Calculated properties

ZnCd3Hg2S4Se2 [P1] was studied in PET-OMat-S (machine-learned potential), where its formation energy equals -0.5 eV/atom. Within HSE06 hybrid DFT, Ni6SnSe2 [I4mm] (remark: doubtful: it includes the strain energy of another functional's geometry) is found to have a formation energy of -0.2 eV/atom. A 2D slab of BiSb5SeTe8 [Cm] (1 layer) was studied in r2SCAN+D3(BJ), where its formation energy equals -0.1 eV/atom. CsAuTe [Pmma] was studied in HSE06 hybrid DFT, where its formation energy equals -0.8 eV/atom. TiV3Pd8 [C2/m] was studied in HSE06 hybrid DFT (remark: doubtful: it includes the strain energy of another functional's geometry), where its formation energy equals -0.4 eV/atom. CuNiCo6Al4 [I4/mmm] was studied in DFT (PBEsol), where its formation energy equals -0.3 eV/atom. Within PET-OMAD-S (machine-learned potential), BaSrZn2Sn2 [P-3m1] is found to have a formation energy of -0.5 eV/atom. Within r2SCAN meta-GGA, TmZnSn2 [P4/nmm] is found to have a formation energy of -0.4 eV/atom. SrPtAs [I41md] was studied in DFT-LDA (remark: doubtful: it includes the strain energy of another functional's geometry), where its formation energy equals -1.1 eV/atom. CdBe2S3 [Cc] was studied in HSE06 hybrid DFT, where its formation energy equals -1.0 eV/atom. Within MACE-MPA-0 (machine-learned potential), K4InBr5 [I4/m] is found to have a formation energy of -1.7 eV/atom. Within HSE06 hybrid DFT, ZrPtNi4 [F-43m] is found to have a formation energy of -0.4 eV/atom. BaPdCl4 [Pbcn] was studied in r2SCAN meta-GGA, where its formation energy equals -1.8 eV/atom. Within PET-OMat-S (machine-learned potential), Zr2MoSi6 [C222] is found to have a formation energy of -0.5 eV/atom. Ni2SeS3 [P-3m1] was studied in HSE06+D3(BJ) (remark: doubtful: it includes the strain energy of another functional's geometry), where its formation energy equals -0.4 eV/atom. Ta2VRh3Ni6 [C2/m] was studied in DFT (PBEsol), where its formation energy equals -0.4 eV/atom. Within r2SCAN meta-GGA, BaPd4B [Pnma] is found to have a formation energy of -0.5 eV/atom. Within r2SCAN meta-GGA, LiAgCuPS4 [Aem2] is found to have a formation energy of -0.6 eV/atom. Ir4SnPb3 [Imm2] was studied in DFT (PBEsol), where its formation energy equals 0.2 eV/atom. ZnSnCSe [I212121] was studied in DFT (PBEsol), where its formation energy equals 0.3 eV/atom. Within DFT-LDA, V4W5 [I4/mmm] (remark: doubtful: it includes the strain energy of another functional's geometry) is found to have a formation energy of -0.1 eV/atom. Ni3Bi2Te2 [C2/m] was studied in DFT (PBEsol), where its formation energy equals -0.2 eV/atom. Within SevenNet-l3i5 (machine-learned potential), Ba3SrTa2O9 [P-3m1] is found to have a formation energy of -3.0 eV/atom. Ca2CrNbO6 [P21/c] was studied in HSE06 hybrid DFT (remark: not the ground state), where its formation energy equals -2.9 eV/atom. Fr3K2AgSbP [R3m] was studied in DFT (PBEsol), where its formation energy equals -0.3 eV/atom. TaNb3C2 [Pmn21] was studied in PET-MAD-S 1.6 (machine-learned potential), where its formation energy equals -0.6 eV/atom. Within MACE-MPA-0 (machine-learned potential), CrRu3 [Pmmn] is found to have a formation energy of 0.0 eV/atom. Within PET-MAD-S 1.6+D3(BJ) (machine-learned potential), RbGaBiH [P3m1] is found to have a formation energy of -0.4 eV/atom. Within rMS-RPBEl, MoCrAs3P [Cm] (remark: doubtful: it includes the strain energy of another functional's geometry) is found to have a formation energy of -0.3 eV/atom. Within r2SCAN+D3(BJ), ZrTi2Sn2S10 [C2/m] is found to have a formation energy of -1.2 eV/atom. Within SCAN, PtRh3Al4 [Im-3m] is found to have a formation energy of -1.3 eV/atom. Sr2IrIn2 [C2/m] was studied in DFT (PBEsol), where its formation energy equals -0.4 eV/atom.